First-principles data

| Crystal | Space group | Case | experimental value | Functional | Remark | Result |
|---|---|---|---|---|---|---|
| Ruddlesden-Popper cesium tetrachlorocadmate | - | - | - | DFT (r2SCAN) | - | electronic contribution to the dielectric constant from r2SCAN 2.78 |
| CaYS2 | R-3m, #166 | - | - | DFT (r2SCAN) | - | formation enthalpy -2.35 eV atom⁻¹ |
| LaCoSn2 | Cmcm, #63 | (110) surface plane, without spin polarization | - | r2SCAN+rVV10 | - | E_vac − EF 3.43 eV |
| MoSe2 doped to 10^19.7 cm⁻³ with niobium and grown at 800 °C with the anion chemical potential a fraction 1 of the way from the anion-poor to the anion-rich limit | - | - | - | VASP (PBEsol with hybrid band edges) | - | log₁₀(p/cm⁻³) 18.72; acceptor depth 0.147 eV; supersaturation expressed as a chemical potential difference -0.223 eV |
| La3Fe2H15 | R3m, #160 | - | - | hybrid DFT (HSE06) | - | theoretical E_gap 2.66 eV |
| GdCuO2 | R-3m | - | - | DFT (r2SCAN) | - | formation enthalpy -2.50 eV atom⁻¹ |
| BaAgScTe3 | Pnma, #62 | - | - | hybrid DFT (HSE06) | - | theoretical E_gap 1.06 eV |
| CuI doped to 10^17 cm⁻³ with sodium and grown at 350 °C with the anion chemical potential a fraction 0.74 of the way from the anion-poor to the anion-rich limit | - | - | - | VASP (PBEsol with hybrid band edges) | - | log₁₀(p/cm⁻³) 19.13; acceptor depth 0.150 eV; decimal logarithm of the solubility in atoms per cubic centimetre 17.27; supersaturation expressed as a chemical potential difference -0.0339 eV |
| SrCa2Sb2 | P-3m1, #164 | hydrogen in an interstitial position (H_i) | - | the study of a defect (r2SCAN, against HSE06's band edges) | - | ΔEf of the defect at midgap under optimal growth conditions for its formation 1.31 eV |
| S in strained Al39Ga9N48 (ε = −1%) | - | - | - | HSE (32% exact exchange) | - | ΔE_mix (unstrained binary reference) 21 meV per cation |
| ThFe2SiP | P4/mmm, #123 | - | - | DFT (r2SCAN) | - | theoretical E_gap 0.00 eV |
| Ca6SnSbO2 | Fm-3m | - | - | DFT (r2SCAN) | - | mass density 3.85 g/cm³; energy of cohesion 4.22 eV atom⁻¹; total density of states (TDOS) at EF 0.303 per eV per atom |
| KZnP | P-6m2, #187 | - | - | DFT (r2SCAN) | - | magnetic moment per atom 0.00 μ_B/atom |
| BiTh2N2 | I4/mmm, #139 | (101) surface plane | - | DFT-PBE | - | surface energy per unit area 0.84 J/m^2 |
| Li2AlON | R3m, #160 | - | - | DFT (r2SCAN) | - | mass density 2.55 g/cm³; energy of cohesion 4.64 eV atom⁻¹ |
| body-centered cubic niobium metal | - | - | band gap = 0 eV (a metal, no gap) | r2SCAN+rVV10 | - | theoretical E_gap 0.00 eV |
| Li3AgTe2 | Cmcm, #63 | - | - | DFT (r2SCAN) | - | volume 23.4 Å3/atom |
| Mg3Au | P63/mmc, #194 | (0001) surface plane | - | DFT (r2SCAN) | - | surface energy per unit area 0.91 J/m^2 |
| Cu–0.15% Hf with a grain size of 60 nm and Σ5(100) twist grain boundaries | - | - | - | PBE activation and segregation energies in a Korhonen-type stress, solute and void model | - | log10 lifetime (h) 3.01 |
| LiIrSn4 | I4/mcm, #140 | (110) surface plane | - | DFT-PBE | - | surface energy per unit area 0.63 J/m^2 |
| ZnTe doped to 10^15.8 cm⁻³ with arsenic and grown at 700 °C with the anion chemical potential a fraction 0.3 of the way from the anion-poor to the anion-rich limit | - | - | - | VASP (PBEsol) | in holes, at the solubility limit | log₁₀(doping limit/cm⁻³) 20.08 |
| (Be, Te) co-doped GaAs–25% AlAs (10^18.6 cm⁻³ Be, 10^17.4 cm⁻³ Te) annealed at 400 °C after growth at 400 °C in 10^−1 bar of hydrogen at anion share 1 | - | - | - | Our DFT code (r2SCAN) | in holes, at the solubility limit | log₁₀(doping limit/cm⁻³) 18.55 |
| NbAsSe2 | R-3m, #166 | (0001) surface plane | - | DFT (r2SCAN) | - | surface energy per unit area 0.04 J/m^2 |
| W3B | Cmcm | no spin | - | DFT (r2SCAN) | - | volume 13.2 Å3/atom |
| Hg2CrO5 | P-1, #2 | - | - | r2SCAN+U | - | formation enthalpy -1.08 eV atom⁻¹ |
| MgPtSi | Pnma, #62 | - | - | DFT (r2SCAN) | - | mass density 8.56 g/cm³; formation energy with respect to competing phases 2 meV/atom; energy of cohesion 4.79 eV atom⁻¹; total density of states (TDOS) at EF 0.27 per eV per atom |
| Pd/Pt/Ir(111) at +2% strain, 200 °C | - | - | - | VASP (RPBE) | - | min. ΔEex with the 2nd layer 0.03 eV; adsorption energy of CO -1.36 eV; M-CO stretch of top-site CO 438 1/cm; C–O stretching frequency of atop CO 2064 1/cm |
| Sm2SeF4 | R-3m, #166 | - | - | DFT (r2SCAN) | 4f levels left out | theoretical E_gap 3.79 eV |
| rhombohedral BiAlO3 | R3c, #161 | - | - | DFT (r2SCAN) | - | magnetic moment per atom 0.00 μ_B/atom |
| Li4NCl | R-3m, #166 | - | - | DFT (r2SCAN) | - | formation enthalpy -1.01 eV atom⁻¹ |
| NbOCl2F | Cmc21, #36 | - | - | r2SCAN+rVV10 | - | mass density 3.09 g/cm³; formation energy with respect to competing phases -3 meV/atom; energy of cohesion 5.04 eV atom⁻¹ |
| InSbO4 (indium antimonate) | I41md, #109 | - | - | DFT (r2SCAN) | - | volume 12.3 Å3/atom |